First-principles data

crystal; space group; functional; remark; result
tetragonal GaCaSrSbO6; I-4, no. 82; LDA; doubtful: it includes the strain energy of another functional's geometry; formation energy -2.64 eV atom⁻¹
trigonal Ta2BaS6; P-31m, no. 162; v2-sregTM; -; me* 0.87 m₀